DFT results

We ran PBEsol on an Cu self-adatom at a close-packed step on Cu(100), Sn impurities filling alternate edge positions (remark: the same calculation in r2SCAN+rVV10 missed its lab check on barriers; the adatom is metastable, as it's lower once it enters or rearranges the surface; the added element's arrangement is assumed) and found that its upper-terrace diffusion barrier (hopping) is 0.631 eV, its migration barrier along the step bottom, by hopping is 0.421 eV, its descent saddle-point energy for the hop mechanism, relative to the upper-edge adsorption site is 0.823 eV, its step-edge (Ehrlich–Schwoebel) barrier for interlayer hopping, descent saddle minus terrace saddle is 0.299 eV, its push-out barrier for step descent, from the upper edge is 0.269 eV and its excess energy of the exchange-descent transition state over the terrace-diffusion transition state is -0.255 eV.
When a Ru(0001) B step with a triangular microfacet, Sn at every third edge position and a single Ru adatom at it is calculated with RPBE (remark: the same calculation in r2SCAN+rVV10 missed its lab check on barriers; functionals disagree on its spin; the added element's arrangement is assumed), the upper-terrace diffusion barrier (hopping) is 0.786 eV, the migration barrier along the step bottom, by hopping is 1.008 eV, the descent saddle-point energy for the hop mechanism, relative to the upper-edge adsorption site is 0.690 eV, the step-edge (Ehrlich–Schwoebel) barrier for interlayer hopping, descent saddle minus terrace saddle is 0.315 eV, the push-out barrier for step descent, from the upper edge is 0.262 eV and the excess energy of the exchange-descent transition state over the terrace-diffusion transition state is -0.112 eV.
We ran r2SCAN+rVV10 on a single Ir adatom at an A-type step on Ir(111) with Ge in every other edge site (remark: this method missed its lab check on barriers; the adatom is metastable, as it's lower once it enters or rearranges the surface; it may sink or react before it hops; the added element's arrangement is assumed) and found that its upper-terrace diffusion barrier (hopping) is 0.299 eV, its migration barrier along the step bottom, by hopping is 1.098 eV, its descent saddle-point energy for the hop mechanism, relative to the upper-edge adsorption site is 0.073 eV, its step-edge (Ehrlich–Schwoebel) barrier for interlayer hopping, descent saddle minus terrace saddle is -0.290 eV, its push-out barrier for step descent, from the upper edge is 0.073 eV and its excess energy of the exchange-descent transition state over the terrace-diffusion transition state is -0.290 eV.